First-principles data

crystal & system & method & remark & result \\
\hline
reaction CH₃N(CH₃)CH₂C(CH₃)(O)O* + O* → CH₃N(CH₂)CH₂C(CH₃)(O)O* + OH* on the Cu(111) surface & - & rev-vdW-DF2 & - & C-H bond length in the transition state (breaking bond) 1.38 angstrom; H–O distance in the transition state, forming bond 1.19 angstrom; TS imaginary mode frequency with a frozen slab (absolute value) 1132 1/cm; q_ads(TS), net Bader charge -1.59 e; ZPE correction to the forward barrier -0.21 eV \\
reaction CH₂CHC(O)CCHC* + O* → CHCHC(O)CCHC* + OH* on the Mo(110) surface & - & rev-vdW-DF2 & - & C-H bond length in the transition state (breaking bond) 1.57 angstrom; H–O distance in the transition state, forming bond 1.24 angstrom; TS imaginary mode frequency with a frozen slab (absolute value) 1494 1/cm; q_ads(TS), net Bader charge -3.73 e; ZPE correction to the forward barrier -0.18 eV \\
C–H bond cleavage of C5H6* to C5H5* and H* over Si-terminated NbSi₂(101̄2) & - & rev-vdW-DF2 & the surface itself rearranges & C-H bond length in the transition state (breaking bond) 1.43 angstrom; TS imaginary mode frequency with a frozen slab (absolute value) 776 1/cm; q_ads(TS), net Bader charge -0.74 e; ZPE correction to the forward barrier -0.16 eV \\
reaction C₂H₅* + O* → C₂H₄* + OH* on the Ru(101̄5) surface & - & rev-vdW-DF2 & - & C-H bond length in the transition state (breaking bond) 1.42 angstrom; H–O distance in the transition state, forming bond 1.35 angstrom; TS imaginary mode frequency with a frozen slab (absolute value) 1478 1/cm; q_ads(TS), net Bader charge -0.79 e; ZPE correction to the forward barrier -0.12 eV \\
CH₃CH₂OH* dissociation to CH₂CH₂OH* + H* on F/Ir(111) with 11.6 F atoms/nm² & surface cell area 1.03 nm² & rev-vdW-DF2 & - & C-H bond length in the transition state (breaking bond) 1.61 angstrom; TS imaginary mode frequency with a frozen slab (absolute value) 777 1/cm; q_ads(TS), net Bader charge 0.41 e; ZPE correction to the forward barrier -0.11 eV \\
surface reaction CH₃CH_ads → CH₃C_ads + H_ads on CoAl(110), Al/Co termination & - & rev-vdW-DF2 & - & C-H bond length in the transition state (breaking bond) 1.40 angstrom; TS imaginary mode frequency with a frozen slab (absolute value) 278 1/cm; q_ads(TS), net Bader charge -0.66 e; ZPE correction to the forward barrier -0.04 eV \\
reaction Rh(EtCp)(chd)* → Rh(cyclo[C(CHCH3)CHCHCHCH])(chd)* + H* on Rh(211) & chd: 1,3-cyclohexadiene & rev-vdW-DF2 & - & C-H bond length in the transition state (breaking bond) 1.45 angstrom; TS imaginary mode frequency with a frozen slab (absolute value) 822 1/cm; q_ads(TS), net Bader charge -0.13 e; ZPE correction to the forward barrier -0.16 eV \\
surface reaction cyclo[CH₂CH₂CH₂CH₂CH](ads) → cyclo[CH₂CH₂CH₂CHCH](ads) + H(ads) on W(110) & - & rev-vdW-DF2 & - & C-H bond length in the transition state (breaking bond) 1.52 angstrom; TS imaginary mode frequency with a frozen slab (absolute value) 957 1/cm; q_ads(TS), net Bader charge -0.63 e; ZPE correction to the forward barrier -0.13 eV \\
CHNH₂(ads) → CNH₂(ads) + H(ads) on C54-TiSi₂(131) (Si/Ti termination, a < b < c) & - & rev-vdW-DF2 & - & C-H bond length in the transition state (breaking bond) 1.62 angstrom; TS imaginary mode frequency with a frozen slab (absolute value) 1066 1/cm; q_ads(TS), net Bader charge -1.39 e; ZPE correction to the forward barrier -0.13 eV \\
the reaction Ta((CH3)3CN)* → Ta(CH3C(CH2)(CH3)N)* + H* on N-terminated ε-TaN(10-11) & - & rev-vdW-DF2 & - & C-H bond length in the transition state (breaking bond) 1.43 angstrom; TS imaginary mode frequency with a frozen slab (absolute value) 1067 1/cm; q_ads(TS), net Bader charge -0.03 e; ZPE correction to the forward barrier -0.13 eV \\
the reaction dmap* + O* → CH3N(CH2)CH2CH(CH3)O* + OH* on Ni(111) & dmap: 1-dimethylamino-2-propoxide & rev-vdW-DF2 & - & C-H bond length in the transition state (breaking bond) 1.50 angstrom; H–O distance in the transition state, forming bond 1.23 angstrom; TS imaginary mode frequency with a frozen slab (absolute value) 1513 1/cm; q_ads(TS), net Bader charge -1.33 e; ZPE correction to the forward barrier -0.21 eV \\
surface reaction CH₂CHC_ads → CHCHC_ads + H_ads on NiSi(111), Ni/Si termination & - & rev-vdW-DF2 & - & C-H bond length in the transition state (breaking bond) 1.86 angstrom; TS imaginary mode frequency with a frozen slab (absolute value) 790 1/cm; q_ads(TS), net Bader charge -2.69 e; ZPE correction to the forward barrier -0.16 eV \\
surface reaction cyclo[C(CH₂CH₃)CH₂CH₂CH₂CH₂]* → cyclo[C(CH₂CH₃)CH₂CH₂CH₂CH]* + H* on a CsCl-type RuSi(110) surface terminated by both Ru and Si & - & rev-vdW-DF2 & - & C-H bond length in the transition state (breaking bond) 1.52 angstrom; TS imaginary mode frequency with a frozen slab (absolute value) 419 1/cm; q_ads(TS), net Bader charge 0.10 e; ZPE correction to the forward barrier -0.17 eV \\